According to scalar-relativistic Hartree-Fock, an isolated neutral Li–Cs atom pair (unrestricted formalism, lowest electronic state obtained) (remark: unlike r2SCAN's) has a Nα − Nβ at R = 2.2 Å of 2 and a Nα − Nβ at R = 2.4 Å of 2. At the scalar-relativistic LDA level, an isolated neutral N–Rh atom pair (unrestricted formalism, lowest electronic state obtained) (remark: unlike r2SCAN's) shows a Nα − Nβ at R = 0.6 Å of 0.00, a Nα − Nβ at R = 1.4 Å of 0.00 and a Nα − Nβ at R = 1.5 Å of 0.00. At the scalar-relativistic Hartree-Fock level, an isolated neutral Sc–Se atom pair (unrestricted formalism, lowest electronic state obtained) (remark: unlike r2SCAN's) shows a Nα − Nβ at R = 0.9 Å of 3 and a Nα − Nβ at R = 1.4 Å of 1. At the scalar-relativistic Hartree-Fock level, an isolated neutral Fe–Sn atom pair (unrestricted formalism, lowest electronic state obtained) (remark: unlike r2SCAN's) shows a Nα − Nβ at R = 1.5 Å of 6 and a Nα − Nβ at R = 1.6 Å of 6.